[r²SCAN+rVV10//rev-vdW-DF2] reaction Al(iPr-amd)(CH3)2* → Al(CH3)2* + iPr-amd* on Al/Cu-terminated θ-CuAl2(101), iPr-amd: N,N'-diisopropylacetamidinate (remark: this method puts whole depositions too far uphill): ΔrE for separately adsorbed species = -0.08 eV
[HSE06 on r²SCAN geometries] F-43m AlP containing 7.6×10²⁰ cm⁻³ of S_P defects (3.12% of P sites), periodic dopants in charge state q = 0, undoped lattice parameters from r2SCAN, w/o SOC (remark: this method missed its lab check): electron optical mass (pristine host, rigid-band model, same carrier concentration) = 0.408 m_e, unscreened plasmon energy of the undoped host at matched electron density in the rigid-band approximation (RBA) = 1.60 eV
[HISS] As dangling bond (backed by two Ga) with added F near the interface of Al2O3 on As-terminated GaAs(001), distance from interface 1 0.7 Å, within GaAs, upper (001) face ending in As and adjoining Al2O3 (remark: one site in one model; the site was built around H, so may be tight; a lower structure may be missing; the passivant doesn't stay bonded at the defect; the defect moves or rebonds away from this site; not checked against measurements): F binding energy at fixed charge state q = 0 (free-atom reference, positive = bound) = 6.00 eV, F BE w.r.t. isolated atom (Fermi level at GaAs VB maximum, positive = bound) = 4.79 eV, F binding energy Eb (free-atom reference, positive if bound, EF at GaAs midgap) = 5.60 eV, BE w.r.t. free F atom (positive = bound, EF at GaAs CB edge) = 5.23 eV
[rev-vdW-DF2 with HSE06 band edges] hafnium silicate (HfSiO4) (I4_1/amd, No. 141), Be atom occupying a Si lattice site, Δμi = 0 for all elements, relative to the elemental phases (remark: not checked against measurements): energy of defect formation with the Fermi level at the gap centre = 1.81 eV, most stable charge state with the Fermi level at midgap = -2 e
[PBEsol ΔSCF on r²SCAN geometries] h-boron nitride (P6_3/mmc, No. 194), H interstitial defect complexed with an O atom occupying a N lattice site, at the measured lattice, charge 0, atom: O with 3 B at 1.43 to 1.72 Å, part of the defect (remark: such values missed their lab check): O 1s core-level binding energy shift relative to substitutional O on the N site in charge state +1 = -2.42 eV
[LAK on r²SCAN+rVV10 geometries] 2H-stacked MoTe2 (P63/mmc) in which rhenium substitutes for 2% of the molybdenum atoms (impurity density 2.6×10²⁰ cm⁻³), bulk layered, fixed cell of the undoped crystal (r2SCAN+rVV10), periodic neutral dopants, C2v site, SOC excluded (remark: not checked against measurements; another form is close in energy, and other methods may prefer it): computed average position of the spin-majority impurity-derived gap band with respect to the valence band top = 0.41 eV, computed onset of the in-gap majority-spin impurity band (VBM set to zero) = 0.38 eV, computed in-gap impurity band (IB) upper edge for majority spin (VBM = 0) = 0.43 eV, occupancy of the majority-spin in-gap impurity band = 100 %, fraction of the majority-spin in-gap impurity band localized on Re = 21 %, percentage of the dopant-induced majority-spin band in the gap residing on the atoms next to rhenium = 10 %
[r2SCAN meta-GGA] 4H-silicon carbide, P atom occupying a C lattice site complexed with a Mg atom occupying a Si lattice site, most stable configuration of each charge state (remark: the spin is unsure; not checked against measurements): lowest of the three principal elastic dipole components, charge +1, Fermi level pinned to the VBM (positive = lattice dilation) = 18.0 eV, middle of the three eigenvalues of the elastic dipole P, charge state q = +1, Fermi level pinned at the VBM, P > 0 for expansion = 28.3 eV, largest principal value of the elastic dipole tensor in charge state +1 with the Fermi level at the VBM (positive for lattice expansion) = 28.3 eV
[r²SCAN molecular dynamics] rearranged form of bare monoclinic HfO2(001), then modified (O replaced by 2 F: 2.8 per nm²), recoil ejection of HfF3 from the surface, kick along the outward normal to the group HfF3 as a whole with ligands that it shared with its neighbours, which has 4 Hf-O and 3 F-Hf bonds to the surface and whose Hf lies 1.60 Å below the highest atom, 1.06 nm² cell at 0 K, one trajectory after a recoil of 30.52 eV: net restoring force F acting on the recoiling HfF3 at 10.26 fs = 8.44 eV/Å, net restoring force F acting on the recoiling HfF3 at 21.46 fs = 8.21 eV/Å, net restoring force F acting on the recoiling HfF3 at 33.05 fs = 5.95 eV/Å, net restoring force F acting on the recoiling HfF3 at 47.65 fs = 4.90 eV/Å, net restoring force F acting on the recoiling HfF3 at 61.62 fs = 5.19 eV/Å, net restoring force F acting on the recoiling HfF3 at 76.5 fs = 4.55 eV/Å
[HSE06 on r²SCAN geometries] amorphous In-Ga-Zn oxide (In:Ga:Zn = 1:1:2), O atom (bonded to 1 In and 3 Zn; 2.78 Å from the defect) at an O vacancy holding two H (charge 0; as two H on metals; the missing O was bonded to 2 In and 2 Zn; nearest metals Zn at 1.8 Å, In at 2.2 Å, In at 2.4 Å, Zn at 2.6 Å and Ga at 3.3 Å) (remark: such values missed their lab check; a learned potential made the glass): electric quadrupole coupling constant C_Q of the O-17 nucleus = 3.11 MHz
[HISS] interface-adjacent H interstitial in the SiO2/GaN(1-100) heterostructure, 2.9 Å into the amorphous SiO2 from interface 2, bonded to 1 O at charge +1, bonded to 2 Ga at charge -1, Fermi level at the VBM of GaN, against H2 molecules (remark: one site in one model; its depth differs with its charge; not checked against measurements): E_form(q = +1) = -3.05 eV, E_form(q = -1) = 5.20 eV
[r²SCAN+rVV10] HNMe2 adsorbed on bare monoclinic WO3(001), 0.92 intact molecules per nm²: shortest bond from adsorbate N to surface W = 2.39 angstrom, largest-magnitude change in C-N bond length on adsorption (signed) = 0.028 angstrom, largest-magnitude change in C-H bond length on adsorption (signed) = -0.011 angstrom
[r²SCAN+rVV10] a free-standing (001) film of 6 cation layers cut from antipolar orthorhombic (Pbca) ZrO2, indexed on a 10.1 × 5.3 × 5.1 Å cell, bare, doped with 1 Si for Zr per 53 Å² cell, dopants in the second cation layer (remark: not checked against measurements): dopant-induced mean bond-vector change of cation layer 1 (layers counted from the face near the dopants) = 0.57 angstrom, dopant-induced mean bond-vector change of cation layer 2 (layers counted from the face near the dopants) = 0.46 angstrom, dopant-induced mean bond-vector change of cation layer 3 (layers counted from the face near the dopants) = 0.09 angstrom, dopant-induced mean bond-vector change of cation layer 4 (layers counted from the face near the dopants) = 0.02 angstrom, dopant-induced mean bond-vector change of cation layer 5 (layers counted from the face near the dopants) = 0.01 angstrom, dopant-induced mean bond-vector change of cation layer 6 (layers counted from the face near the dopants) = 0.00 angstrom
[HSE06 on r²SCAN geometries] am-Ga2O3, O atom (bonded to 3 Ga; to 4 Ga without the defect; 3.96 Å from the defect) at an O vacancy with one H 2.5 Å away (charge -1; as H on metal; the missing O was bonded to 3 Ga; the metals nearest to the vacant site are Ga at 1.1 Å, Ga at 1.6 Å, Ga at 2.5 Å, Ga at 3.1 Å and Ga at 3.4 Å) (remark: such values missed their lab check; a learned potential made the glass; metals trap two of the electrons): electric quadrupole coupling constant C_Q of the O-17 nucleus = 3.51 MHz
[HISS] C on Si's site near the interface of nitrided SiO2 on the polar faces of 4H-SiC, 1.1 Å into the 4H-SiC from interface 2, the C face, (000-1), of 4H-SiC against nitrided SiO2, at a site bonded to 2 C + 2 N, Fermi level at the VBM of 4H-SiC, against graphite and Si (remark: one site in one model; not checked against measurements): E_form(q = -1) = 7.45 eV, E_form(q = -2) = 10.20 eV, E_form(q = -3) = 14.63 eV
[RPBE//rev-vdW-DF2] (CH3)3CNH2 adsorbed on Ir(111) precovered with 1.9 (EtCp) per nm², 1.61 nm² cell (remark: the same calculation in rev-vdW-DF2 missed its lab check on clean surfaces; the clean surface's cell may differ in width): change in adsorbate binding energy from the clean surface (positive = weakened, negative = strengthened) = 0.49 eV
[HSE06 hybrid DFT] oxygen vacancy near the a-ZrO2/a-Al2O3 interface, within a-ZrO2, 2.0 Å beyond interface 1, first shell of 3 Zr (remark: one site in one model; shallow levels aren't counted; the defect moves or rebonds away from this site; a lower structure may be missing): energetically favored charge state with the Fermi level at the top of the valence band of amorphous ZrO2 = 2 e, stable charge q with the Fermi energy at the amorphous ZrO2 conduction-band edge = -2 e
[harmonic transition-state theory on rev-vdW-DF2] PH3(ads) → PH2(ads) + H(ads) on the Rh(100) surface (remark: this method missed its lab check on barriers; the saddle is mainly another motion than the bond's breaking): base-10 logarithm of the forward reaction rate constant in s⁻¹ at 200 °C = 12.0, base-10 logarithm of the forward reaction rate constant in s⁻¹ at 300 °C = 12.0, base-10 logarithm of the forward reaction rate constant in s⁻¹ at 400 °C = 12.1, log10 of the reverse rate constant in s⁻¹ at 300 °C, per site at unit coverages = 4.3, log10 of the reaction probability per incident gas molecule at 300 °C = 0.0
[r²SCAN with a full core hole] In-Ga-O in the amorphous phase (In:Ga at. ratio 3:1), O atom (neighbours In at 2.11 Å (which has 5 O), In at 2.14 Å (5 O), In at 2.25 Å (5 O), In at 2.55 Å (5 O); 2.35 Å from the defect) at an O vacancy (charge +2; the missing O was bonded to 3 In; nearest metals In at 2.2 Å, In at 2.3 Å, In at 2.4 Å, Ga at 3.6 Å and Ga at 3.8 Å) (remark: such values missed their lab check; a learned potential made the glass; includes a lasting rearrangement of the glass): defect-induced shift of the same atom's O K-edge onset = 0.00 eV, O K-edge XANES centroid shift (same atom, with defect minus without) = -0.09 eV
[r²SCAN molecular dynamics] chlorinated α-Al2O3(0001), with 5.1 terminal Cl and 5.1 bridging OH per nm², recoil ejection of AlCl from the surface, kick along the outward normal to the group fragment of 1 Al and 1 Cl as a whole, which has 3 Al-O bonds to the surface and whose Al lies 2.09 Å below the highest atom, 1.37 nm² cell at 0 K, one trajectory after a recoil of 20.64 eV: kinetic energy of the fragment of 1 Al and 1 Cl along the normal (at 6.78 fs) = 18.70 eV, kinetic energy of the fragment of 1 Al and 1 Cl along the normal (at 13.74 fs) = 15.01 eV, kinetic energy of the fragment of 1 Al and 1 Cl along the normal (at 21.14 fs) = 11.40 eV, kinetic energy of the fragment of 1 Al and 1 Cl along the normal (at 30.76 fs) = 7.97 eV, kinetic energy of the fragment of 1 Al and 1 Cl along the normal (at 41.26 fs) = 6.60 eV, kinetic energy of the fragment of 1 Al and 1 Cl along the normal (at 53.26 fs) = 5.69 eV
[HSE06 + transition-state theory with r²SCAN prefactors] O interstitial in amorphous In-Ga-O (In:Ga = 1:5), site-averaged (remark: a learned potential made the glass; not checked against measurements; it may sooner change its charge at most sites; a lower hop is often missed): log10 of the lowest-barrier rate, s⁻¹, for relocating the O-O bond onto another O pair, charge state 0, T = 100 °C = -5.7, log10 of the lowest-barrier rate, s⁻¹, for relocating the O-O bond onto another O pair, charge state 0, T = 250 °C = -0.3, log10 of the lowest-barrier rate, s⁻¹, for relocating the O-O bond onto another O pair, charge state 0, T = 400 °C = 2.7
[optB88-vdW//rev-vdW-DF2] Co(CO)3(NO)* → Co(CO)2(NO)* + CO* on Co/Si-terminated CoSi2(110) (remark: the same calculation in rev-vdW-DF2 missed its lab check; a bond is so stretched that an adsorbate may be little more than its pieces; a ligand is bound by another atom than usual; the barrier may be far too high, as the path may not begin at the reactant's lowest pose; it probably has a faster way to split; the saddle is mainly another motion than the bond's breaking): barrier height from the adsorbed reactant to the transition state = 0.55 eV
[DD-RSH-CAM] luzonite Ga3AlAs4 (P-43m, No. 215), Se atom occupying an As lattice site, ordered alloy (remark: this method missed its lab check): most positive thermodynamically stable charge state = 1 e, q_min (lowest stable charge state) = 0.00 e
[r²SCAN+rVV10] polar orthorhombic (Pca21) Hf0.5Zr0.5O2 with N on 3.12% of the anion sites and compensating vacancies on 1.56% of the O sites, (111) film, equibiaxial strain -2%, one SQS realization, cell contents Hf16Zr16O61N2: average Bader charge of Hf = 2.71 e, average Bader charge of Zr = 2.67 e, average Bader charge of O = -1.36 e, average Bader charge of N = -1.71 e
[LDA on r²SCAN+rVV10 geometries] a shorted capacitor of polar (Pca21) ZrO2 (001) between Mo(110) electrodes, 8 cation planes thick, bcc Mo strained to fit the film, abrupt single-domain model, polarization counted from cubic fluorite, with 1/2 N added for each outermost cation at its top interface (remark: not checked against measurements; such voltages were far off in lab checks, mostly with the wrong sign): built-in voltage (ΦBn,top − ΦBn,bottom)/q at D = 0 = -0.21 V